First-principles data

At the rev-vdW-DF2 level, Hf(NH)Br* → Hf(NH)* + Br* on Hf/N-terminated HfN(100) (remark: the program warned about an electronic state) shows a Hf-Br distance in the transition state (breaking bond) of 4.15 Å, a magnitude of the transition state's imaginary frequency (rigid slab) of 28 cm-1, a net Bader charge on the adsorbate in the transition state of -0.82 e and a zero-point correction to the forward barrier of -0.02 eV.